First-principles data

## Cu2HgZn3Al2Te8 (C2), interstitial H
r2SCAN, against HSE06's band edges results
defect's donor level, below the conduction-band bottom: 0.96 eV
defect's acceptor level, above the valence-band top: 0.82 eV
defect's deepest level, from the nearer band edge: 0.82 eV
formation energy of interstitial H⁺ at the valence-band top: 1.13 eV

## Bi₄TeSe₅ (P2/m)
r2SCAN+rVV10 results
magnetic moment: 0.0 μB per atom

## In₃CuNi (P3m1), (112̄0)-oriented surface, NM calculation
r2SCAN+rVV10 results
work function: 4.4 eV

## BeSi₃O₇ (Aem2)
HSE results
calculated band gap: 7.5 eV

## AlCuI₄ (I4̄), start: HSE06
G0W0 from HSE06 results
least direct gap by G0W0 from HSE06: 4.47 eV
excess of the least direct gap over the band gap by G0W0 from HSE06: 0.00 eV

## Al₁₁Na₁₀KO₂₂ (Cm), (041)-oriented surface
r²SCAN results
remark: may be polar
surface energy: 1.4 J/m²

## SnSr₆O₈ (Fm3̄m)
r²SCAN results
volume: 17 Å³ per atom

## Cs16Ag7Bi8InBr48 (R-3)
HSE results
density: 4.64 g/cm³